Computed values

Task: estimate the r²SCAN result for the largely disordered Lu3Pd/amorphous zirconia interface, interfacial oxygen 2 nm⁻² (remark: a learned potential made the glass).
Answer: work function of the separated electrode 3.281 eV and rigid work of separation 5.077 J m-2

Task: estimate the r²SCAN result for the crystalline Pd3Zr/amorphous zirconia interface, interfacial oxygen 2 nm⁻² (remark: a learned potential made the glass).
Answer: work function of the separated electrode 4.669 eV and rigid work of separation 3.480 J m-2

Q: What does r²SCAN give for the crystalline V3TaC4/amorphous zirconia interface, interfacial oxygen 4.5 nm⁻² (remark: a learned potential made the glass)?
A: The work function of the separated electrode is 5.233 eV.

Q: What does r²SCAN give for the largely disordered PtZr/amorphous alumina interface, interfacial oxygen 4.5 nm⁻² (remark: a learned potential made the glass)?
A: The work function of the separated electrode is 3.904 eV.

Task: estimate the r²SCAN result for the largely disordered Mg3Ba/amorphous hafnium oxide interface, interfacial oxygen 4.5 nm⁻² (remark: a learned potential made the glass).
Answer: work function of the separated electrode 3.132 eV

Task: estimate the r²SCAN result for crystalline IrPt on amorphous HfSiO4 (remark: a learned potential made the glass).
Answer: work function of the separated electrode 5.574 eV and rigid work of separation 0.825 J m-2

Q: What does r²SCAN give for the crystalline Nb3Mo/amorphous hafnium silicate interface, interfacial oxygen 7 nm⁻² (remark: a learned potential made the glass)?
A: The work function of the separated electrode is 5.059 eV and the rigid work of separation is 2.148 J m-2.

Q: What does r²SCAN give for RuTi on amorphous HfO2 (remark: a learned potential made the glass)?
A: The work function of the separated electrode is 3.739 eV and the rigid work of separation is 3.138 J m-2.